Q: What does PBEsol in Quantum ESPRESSO on VASP's geometries give for an AgLaP2Se6 monolayer isostructural with monolayer CuInP2S6 (relaxed from a polar start, dipole pointing down) (remark: not checked against measurements)?
A: The out-of-plane 2D polarization (positive upward) is -2.14 pC/m.